Computed values

At the rev-vdW-DF2 level, solid C10H20ClN2Sb (SMILES CC(C)(C)[N]1C=C[N](C(C)(C)C)[Sb]1[Cl]) (orthorhombic molecular crystal in Pbca with 8 formula units in the unit cell) (remark: this method missed its lab check on differences between like compounds; the crystal's bond lengths may be wrong, to judge by measurements; the molecule's bonding changes as it leaves the crystal; this functional's sublimation energies depend on the pseudopotentials) shows an electronic sublimation energy (no vibrational corrections) of 117.0 kJ/mol, a heat of sublimation at 298 K of 111.5 kJ/mol, a negative of the intermolecular lattice energy of 128.3 kJ/mol and an energy change on relaxing an isolated molecule from its crystal geometry of -11.3 kJ/mol.
At the DFT (LDA) level, the bilayer with ZrS2 below and ZrSSe above, AbC AcB stacking, ZrSSe layered Se-Zr-S from the bottom (atomic planes listed from the bottom, A/B/C for anions, layers strained to share one in-plane unit cell) (remark: not checked against measurements) shows an E_VBM − E_vac (top side) of -5.825 eV and a conduction-band minimum (CBM) measured from the upper-surface vacuum level of -5.435 eV.
According to RPBE on rescaled r2SCAN geometries, the V_Zr–B complex in ZrSi2 (Cmcm, #63) (B coordination: 3 Si + 1 Zr, off-lattice host Si) (remark: not checked against measurements) has a binding energy of interstitial boron to the vacancy excluding ZPE (positive for attraction) of 1.48 eV and a B–vacancy binding energy (relative to interstitial B, positive for attraction, with r2SCAN ZPE correction) of 1.47 eV.
According to r2SCAN+rVV10, the band of the N-H stretch of hydrogen-bonded NH2 bonded to Mo (one mode per cell) at the reacting site after the step O-MoOCl3* + NH3 → O-MoOCl2(NH2)* + HCl (earlier: MoOCl4 binds at O-H and loses Cl as HCl) on (101)-oriented alpha-cristobalite SiO2 with 4.9 Q3 Si-OH surface sites per nm² (A_cell = 1.6 nm²) (remark: such values missed their lab check in r2SCAN+rVV10; the product may have lower forms) has an ω_harm of 3276 1/cm and a harmonic freq. (deuterated, H → D) of 2381 1/cm.